We ran DFT-PBEsol on VW8Mo4(10-11) surface (R-3m) (3.8-Å-thick slab) and found that its surface energy σ is 3.68 J/m^2.
When HfCo2B2(100) surface (I4/mmm) (6.8-Å-thick slab) is calculated with SevenNet-0 (machine-learned potential), the surface energy σ is 2.56 J/m^2.
When SnGeO4(100) surface (Pmmm) (7.6-Å-thick slab) is calculated with SCAN (remark: doubtful: it includes the strain energy of another functional's geometry), the surface energy σ is 2.10 J/m^2.
When Fe5Ga(100) surface (Cmmm) (3.9-Å-thick slab) is calculated with DFT-HSE06 (remark: doubtful: it includes the strain energy of another functional's geometry), the surface energy σ is 1.89 J/m^2.
We ran AM05 on HgZnSSe(110) surface (P222_1) (8.1-Å-thick slab) and found that its surface energy σ is 0.27 J/m^2.
When Co2Pd3Ni4(001) surface (C2/m) (5.5-Å-thick slab) is calculated with EAM (force field), the surface energy σ is 1.75 J/m^2.
When Sc5Co2In4(100) surface (Pbam) (11.2-Å-thick slab) is calculated with DFT (LDA) (remark: doubtful: it includes the strain energy of another functional's geometry), the surface energy σ is 1.43 J/m^2.
We ran DFT-r2SCAN on SrAu2SnS4(100) surface (I222) (9.7-Å-thick slab) and found that its surface energy σ is 0.53 J/m^2.
When Ag2Cu4Al(11-20) surface (R3m) (6.8-Å-thick slab) is calculated with r²SCAN+D3(BJ)-ATM (remark: doubtful: it includes the strain energy of another functional's geometry), the surface energy σ is 1.39 J/m^2.
When the (10-11) surface of Sc4Ir2Rh (R-3m) (7.6 Å film) is calculated with DFT-r2SCAN, the surface energy σ is 1.76 J/m^2.
We ran HISS on the (10-10) facet of manganese monogermanide (MnGe) (P6/mmm) (11.6-Å-thick slab) (remark: doubtful: it includes the strain energy of another functional's geometry) and found that its surface energy σ is 0.52 J/m^2.
When Ga2Al3N5(110) surface (I4/mmm) (8.2-Å-thick slab) is calculated with DFT (LDA), the surface energy σ is 1.40 J/m^2.
We ran DFT-HSE06 on Ni5As2(010) surface (Ibam) (11.2-Å-thick slab) (remark: doubtful: it includes the strain energy of another functional's geometry) and found that its surface energy σ is 1.60 J/m^2.
When Ba6NiCu(11-20) surface (P-31c) (7.6-Å-thick slab) is calculated with SG4 (remark: doubtful: it includes the strain energy of another functional's geometry), the surface energy σ is 0.47 J/m^2.
When La3Si2C2(100) surface (I4/mmm) (5.7-Å-thick slab) is calculated with PET-OMat-S (machine-learned potential), the surface energy σ is 1.04 J/m^2.
We ran DFT-r2SCAN on ScZrRuIn(110) surface (P4mm) (9.1-Å-thick slab) and found that its surface energy σ is 1.59 J/m^2.
We ran optB88-vdW on Ba2CaReO6(100) surface (I4/m) (11.8-Å-thick slab) (remark: doubtful: it includes the strain energy of another functional's geometry) and found that its surface energy σ is 1.26 J/m^2.
When PbCd2Se3(010) surface (C2/c) (12.3-Å-thick slab) is calculated with DFT-r2SCAN, the surface energy σ is 0.31 J/m^2.
When BaPd2Ga(100) surface (Pmmn) (8.7-Å-thick slab) is calculated with r²SCAN+SOC, the surface energy σ is 0.89 J/m^2.
When Fe2Co2PtNi(10-10) surface (P-3m1) (3.5-Å-thick slab) is calculated with DFT-r2SCAN (remark: doubtful: it includes the strain energy of another functional's geometry), the surface energy σ is 2.25 J/m^2.
When Na4SnSe4(001) surface (P-42_1c) (7.3-Å-thick slab) is calculated with DFT-PBEsol, the surface energy σ is 0.33 J/m^2.
We ran DFT-HSE06 on MgYHgTl(110) surface (F-43m) (12.7-Å-thick slab) (remark: doubtful: it includes the strain energy of another functional's geometry) and found that its surface energy σ is 0.76 J/m^2.
We ran DFT-r2SCAN on IrRh2(001) surface (I4_1/amd) (5.7-Å-thick slab) and found that its surface energy σ is 2.95 J/m^2.
We ran PBEsol+D3 on the (010) surface of SrMg2O3 (Immm) (4.1 Å film) (remark: doubtful: it includes the strain energy of another functional's geometry) and found that its surface energy σ is 1.32 J/m^2.